1. Zn₃Ba₂Se [No. 166], wavelength: 633, thickness: 10: GGA-PBE lowest principal plasma energy 0.47 eV, reflectance R at λ = 633 nm 51 %, −ε′/ε″ (633 nm) 0.08, CIELAB lightness 73, a* (redness/greenness) 0.00, b* color value (+ yellow, − blue) 21
2. PtSrP [No. 194]: r2SCAN+rVV10 lowest principal plasma energy 1.24 eV, integrated solar absorptance A_sol of an optically flat surface 45 %, −ε′/ε″ (633 nm) 1.11, reflectance R at λ = 633 nm 61 %
3. AgInSn2S4 [C2/m]: r2SCAN+rVV10 formation energy -0.5 eV atom⁻¹
4. CoLi₂F₄ [No. 139]: r2SCAN+U mass per unit volume 3.53 g/cm^3